Simulation summary

Compound; Space group; System; Functional; Remark; Electron affinity (EA) [eV]
Bi2STe2; -; nanosheet; HSE06@PBE; -; 4.25
HfPtS2Se2; Pm; nanosheet, 1 layer; DFT-PBEsol; doubtful; 5.22